Simulation summary

Compound  System  Method  Remark  Vacuum work function [eV]
Mo3S5Te  sheet, on the lattice of Hf3S5Te  PBE  doubtful  5.35